We ran DFT (PBEsol) on trigonal TiSSe in P-3m1 (remark: doubtful: it includes the strain energy of another functional's geometry) and found that its total energy with respect to the P-6m2 configuration with 0% unlike-atom pairs is 0.540 meV/atom.